DFT results

Q: What does rev-vdW-DF2 give for BCl3 adsorbed on Cu(111)?
A: The closest Cl(ads)–Cu(surf) contact is 2.48 Å, the closest B(ads)–Cu(surf) contact is 2.34 Å and the internal Cl-B bond length of the adsorbate is 1.87 Å.